DFT results

Calculations on Li2NbSbO6 in C2 with r²SCAN, of the electrons alone, at long wavelengths yield an optical refractive index of 1.948 and a n_max − n_min of 0.399. With r²SCAN, of the electrons alone, at long wavelengths, we obtain for cubic sodium magnesium fluoride an optical refractive index of 1.368 and a n_max − n_min of 0.000. Experiment gives NaMgF3 (neighborite) a refractive index of 1.364 (at 589 nm, single value for anisotropic crystal). Experiment gives NaMgF3 (neighborite, Pnma) a size of the birefringence of 0.003 (at 589 nm). Calculations on rubidium thallium lutetium fluoride (Rb2TlLuF6) in Fm-3m with r²SCAN, of the electrons alone, at long wavelengths yield an optical refractive index of 1.515 and a n_max − n_min of 0.000. Calculations on copper hafnium telluride (Cu2HfTe3) in C2/m with r²SCAN, of the electrons alone yield an optical refractive index of 3.769 and a n_max − n_min of 1.001.